Calculated properties

gaseous B(vinyl)Cl2 | PBE0-D3(BJ) | dipole moment: 1.95 D | highest occupied molecular orbital eigenvalue, ε_HOMO: -8.56 eV | calculated ε_LUMO − ε_HOMO: 6.32 eV | zero-point vibrational correction: 129.9 kJ/mol | S°_298: 326 J/(mol K) | calculated harmonic wavenumber of the strongest IR absorption band: 927 cm^-1
single Cu atom adsorbed at the B step edge (triangular microfacet) of Rh(111) | RPBE (remark: the same calculation in r2SCAN+rVV10 missed its lab check on barriers) | upper-terrace surface diffusion activation energy, hop mechanism: 0.109 eV | diffusion barrier for hopping along the lower step edge: 0.428 eV | activation energy for hopping down over the step edge, starting at the upper edge: 0.434 eV | excess energy of the hop-down transition state over the terrace-hop transition state: 0.346 eV | exchange barrier for interlayer transport down the step, measured from the upper-edge site: 0.654 eV | ESB for descent by exchange (descent transition state relative to terrace transition state): 0.566 eV
C2H6/W(110) adsorption system | detailed balance with unit sticking on r²SCAN+rVV10//rev-vdW-DF2 (remark: the same calculation in rev-vdW-DF2 missed its lab check on binding energies) | log10 of the rate constant for desorption in s⁻¹ at 200 °C: 11.0 | log10 of the rate constant for desorption in s⁻¹ at 300 °C: 11.5 | log10 of the rate constant for desorption in s⁻¹ at 400 °C: 11.8
isolated neutral Be–Ar atom pair, lowest state found, referenced to the free atoms | scalar-relativistic ωB97M-V (remark: not checked against measurements) | two-body interaction energy at 0.7 Å separation: 98.64 eV | two-body interaction energy at 0.8 Å separation: 66.93 eV | two-body interaction energy at 0.9 Å separation: 44.68 eV | two-body interaction energy at 1 Å separation: 29.43 eV | two-body interaction energy at 1.1 Å separation: 19.35 eV | two-body interaction energy at 1.2 Å separation: 12.84 eV
α-cristobalite SiO2(101) with 4.9 single silanols per nm², O atom (in C2H6InO3; bonded to C, O and In) of the adsorbed product of the step O-InMe2* + O3 → O-InMe(OOOMe)* (earlier: InMe3 binds at O-H and loses Me as CH4), coverage 0.61 per nm² | PBEsol ΔSCF on r²SCAN+rVV10 geometries (remark: its lab check passed, but had no case like this; the product may have lower forms) | EB(O 1s) (adsorbate-free surface E_vac = 0, calibrated to one experimental line): 539.54 eV | ΔBE(O 1s) vs. the substrate peak: 1.60 eV
clean Ru(0001), RuO4 adsorbed on a full inhibitor layer of butanethiol (bound by BuSH → C4H9S* + ½ H2; 5.7 per nm²), 1.57 nm² supercell | r²SCAN+rVV10 (remark: it binds more strongly between the inhibitors; the adsorbed precursor is ionized, so this holds only at about one per cell) | minimum O(molecule)–H(inhibitor) distance: 2.22 Å | precursor Ru height above the top non-hydrogen atom of the undisturbed layer: 0.6 Å | total Bader charge of the adsorbed molecule: -0.70 e
an adlayer of CH3O on Al/Ir-terminated IrAl(110), 1.02 nm² cell | r²SCAN+rVV10//rev-vdW-DF2 (remark: not checked against measurements; the surface itself rearranges; at best metastable in rev-vdW-DF2; may be far too high, as forms that rebuild the surface were set aside) | mean energy of formation per adspecies at a surface density of 12.7 nm⁻², relative to CH4(g), H2O(g) and H2(g): 1.03 eV
180-degree domain wall lying in the (110) plane of tetragonal KNbO3, ε11 = ε22 = -1%, P ∥ x3 | r²SCAN+rVV10 (remark: not checked against measurements; the path didn't fully converge) | areal energy barrier for rigid domain-wall motion by one step: 62.1 mJ/m²